CsRbIn2F6 in F-43m by HSE06 -> calculated band gap 3.75 eV
orthorhombic Mn<sub>16</sub>O<sub>31</sub> in Fmm2, no. 42 by a learned potential, quasi-harmonic to first order, on a structure that the potential relaxed and DFT didn't -> mean linear thermal expansion at 300 K by a learned potential 5.1 10⁻⁶/K, mean linear thermal expansion from 300 to 1000 K by a learned potential 6.8 10⁻⁶/K, mean Grüneisen parameter at 300 K by a learned potential 1.06, thermal pressure coefficient at 300 K by a learned potential 3.25 MPa/K, thermal expansion along a at 300 K by a learned potential 5.0 10⁻⁶/K, thermal expansion along b at 300 K by a learned potential 5.7 10⁻⁶/K
C2F in P-3m1 by r²SCAN+rVV10 -> calculated band gap 4.32 eV [lab value: CF0.5 (alloy, fluorinated graphene): optical gap 2.2 eV (exfoliated few-layer sheets, diffuse reflectance spectroscopy)]
Mg2NiSi in P63/mmc by PBE -> calculated band gap 0.00 eV
NaNbS2 in P63/mmc by HSE06 -> calculated band gap 1.12 eV
rhombohedral RuMn<sub>3</sub>Y<sub>2</sub> in R-3m, no. 166 by r2SCAN -> formation energy -0.19 eV/atom
orthorhombic NpCuCsS<sub>3</sub> in Cmcm, no. 63 by r2SCAN -> formation energy -1.57 eV/atom
(ClO2)BF4 in Cc by r²SCAN+rVV10 -> magnetic moment 0.00 μB/atom
cubic gadolinium monoxide in Fm-3m, no. 225 by r2SCAN -> shear modulus 84 GPa, Young's modulus 212 GPa
antiperovskite PbCa<sub>3</sub>O in Pm-3m, no. 221 by HSE06 -> calculated least direct gap 0.41 eV
orthorhombic Pt<sub>2</sub>MnK<sub>2</sub> in Ibam, no. 72 by r2SCAN -> formation energy -0.03 eV/atom
trigonal Zn<sub>4</sub>V<sub>2</sub>O in P-3m1, no. 164 by r2SCAN -> largest atomic moment 1.55 μB, magnetisation 0.00 T, size of the spin polarisation at Fermi level 0.0 %, lead of parallel spins over the best other order -170.8 meV per magnetic atom
tetragonal Pt<sub>2</sub>IrCeB in P4mm, no. 99 by r2SCAN -> formation energy -0.87 eV/atom
LiMnF4 in I41md by r2SCAN -> volume 11.1 Å³/atom
monoclinic PdBeKF<sub>5</sub> in C2/c, no. 15 by r2SCAN -> largest atomic moment 1.36 μB, magnetisation 0.00 T, lead of parallel spins over the best other order -34.9 meV per magnetic atom
KCrF4 in P-62m by r2SCAN -> largest atomic moment 2.32 μB, magnetisation 0.00 T, lead of parallel spins over the best other order -21 meV per magnetic atom